CuGaGe (space group P4/nmm); r2SCAN meta-GGA; out-of-plane (c-axis) ρλ product: 9.979 10⁻¹⁶ Ω m²
Ag2HfRb2S4 (space group C222); HSE06+BSE; 589 nm refractive index with excitonic contributions included: 2.362
wurtzite ZnO (space group P63mc), -0.5% uniaxial strain along [1-100]; WC; theoretical Eg (direct): 0.688 eV [experimental value: unstrained ZnO (P63mc): band gap = 3.3 eV (298 K)]
ordered Mg0.4Hg0.2Zn0.4Se (space group I-4m2), under 1 GPa; r2SCAN meta-GGA; a: 4.119 angstrom; lattice constant c: 29.44 angstrom; ρ_calc: 5.151 g/cm^3; mean nearest-neighbour distance: 2.505 angstrom; shortest Hg–neighbor distance in the first coordination shell: 2.645 angstrom; longest center-to-vertex distance in the Hg coordination polyhedron: 2.645 angstrom
Zr5TaIr2 (space group P-4m2); TM; average volume per atom: 19 A^3/atom
delafossite AgAlO2 (space group R-3m), +1.6% biaxial strain in the (0001) plane; DFT-LDA; theoretical Eg (direct): 2.817 eV
ordered Cd0.25Mg0.75S0.5Te0.5 (space group Pm), +0.75% (001) biaxial strain; LMBJ; theoretical Eg (direct): 2.198 eV
Al2BInN4 (space group P-42m), +3% (001) biaxial strain; GGA-PBEsol; E_strained − E_unstrained: 16.88 meV/atom; average in-plane normal stress (+ tensile, − compressive): 8.656 GPa